Computed values

formula, space group, system, theory, remark, result
α-quartz silicon(IV) oxide, -, "F_O-V_Si, charge 0, C1 symmetry, local vibrational mode: the 2nd highest of 2, mainly a stretch of Si-F, in a phonon gap", DFT (r2SCAN), -, share of the mode's kinetic energy (on the defect's F) 0.50; share of the mode's kinetic energy (on a Si 1.57 Å from the defect's F) 0.41; angle of the motion from the c axis (for the defect's F) 69 degrees
monoclinic HfO2, P21/c, "N on O's site, charge +2, at a 3-fold site of O, C1 symmetry, local vibrational mode: the only one, mainly a stretch of O-N", DFT (r2SCAN), -, share of the mode's kinetic energy (on the defect's N) 0.56; share of the mode's kinetic energy (on an O 1.41 Å from the defect's N) 0.43
alpha-Al2O3, R-3c, "interstitial H, charge +1, C1 symmetry, local vibrational mode: the 2nd highest of 3, a bend or wag of H across its bond to O", DFT (r2SCAN), -, share of the mode's kinetic energy (on the defect's H) 0.95; angle of the motion from the c axis (for the defect's H) 53 degrees
elemental silicon, -, "C_Si-N_i, charge -1, Cs symmetry, local vibrational mode: the 5th highest of 5", DFT (r2SCAN), -, "share of the mode's kinetic energy (on the defect's C) 0.77; share of the mode's kinetic energy (on a Si 2.02 Å from the defect's C, the higher in share of 2 such) 0.07; share of the mode's kinetic energy (on a Si 2.02 Å from the defect's C, the lower in share of 2 such) 0.07; share of the mode's kinetic energy (on a Si 1.94 Å from the defect's C) 0.03; share of the mode's kinetic energy (on a Si 1.63 Å from the defect's N) 0.02; angle of the motion from a ⟨110⟩ direction (for the defect's C) 0 degrees"
gallium mononitride, -, "Si_Ga-N_i, charge 0, Cs symmetry, local vibrational mode: the 8th highest of 11, in a phonon gap", DFT (r2SCAN), -, "share of the mode's kinetic energy (on an N 1.79 Å from the defect's Si, the higher in share of 2 such) 0.19; share of the mode's kinetic energy (on an N 1.79 Å from the defect's Si, the lower in share of 2 such) 0.19; share of the mode's kinetic energy (on the defect's N) 0.12; share of the mode's kinetic energy (on a nearby N) 0.10; share of the mode's kinetic energy (on an N 1.45 Å from the defect's N) 0.09; share of the mode's kinetic energy (on a Ga 1.86 Å from the defect's N) 0.05"
β-trisilicon tetranitride, -, "H_i-O_i, charge +1, C1 symmetry, local vibrational mode: the 2nd highest of 2, a bend or wag of H across its bond to O", DFT (r2SCAN), -, share of the mode's kinetic energy (on the defect's H) 0.86; share of the mode's kinetic energy (on the defect's O) 0.07; share of the mode's kinetic energy (on an N 1.49 Å from the defect's O) 0.05; angle of the motion from the c axis (for the defect's H) 76 degrees
wurtzite ZnO, P63mc, "interstitial O, charge 0, C1 but nearly Cs symmetry, local vibrational mode: the 4th highest of 4, in a phonon gap", DFT (r2SCAN), -, "share of the mode's kinetic energy (on the defect's O) 0.28; share of the mode's kinetic energy (on an O 1.47 Å from the defect's O) 0.23; share of the mode's kinetic energy (on a Zn 1.94 Å from the defect's O, the higher in share of 2 such) 0.09; share of the mode's kinetic energy (on a nearby Zn, the higher in share of 2 such) 0.09; share of the mode's kinetic energy (on a Zn 1.94 Å from the defect's O, the lower in share of 2 such) 0.09; share of the mode's kinetic energy (on a nearby Zn, the lower in share of 2 such) 0.08"
aluminium nitride, -, "Li_Al-H_i, charge 0, Cs but nearly C3v symmetry, local vibrational mode: the only one, mainly a stretch of N-H", DFT (r2SCAN), -, share of the mode's kinetic energy (on the defect's H) 0.94; share of the mode's kinetic energy (on an N 1.01 Å from the defect's H) 0.06; angle of the motion from the c axis (for the defect's H) 3 degrees
4H-SiC, P63mc, "Cl on C's site next to interstitial H, 4H polytype, charge +2, Cs symmetry, local vibrational mode: the highest of 3, mainly a stretch of Si-H", DFT (r2SCAN), the structure may be metastable in r2SCAN, share of the mode's kinetic energy (on the defect's H) 0.98; angle of the motion from the c axis (for the defect's H) 69 degrees
monoclinic indium gallium zinc oxide, P2/m, "Mg_Zn-Si_Ga, Ga and Zn ordered in rows, charge +1, C1 symmetry, local vibrational mode: the highest of 4, mainly a stretch of O-Si", DFT (r2SCAN), -, share of the mode's kinetic energy (on an O 1.63 Å from the defect's Si) 0.53; share of the mode's kinetic energy (on the defect's Si) 0.41